Computed values

compound	symmetry	functional	remark	energy of mixing from Nb3Rh and Nb3Pd in the Pm-3n structure [meV/atom]
RhPdNb$_6$	Pm$\bar{3}$	HSE06	doubtful: it includes the strain energy of another functional's geometry	5.600